DFT results

Compound & Space group & System & Functional & Area fraction of {001} facets in the Wulff shape [%] \\
\hline
HfSiS & No. 129 & face: (0 0 1) & DFT-r2SCAN & 63 \\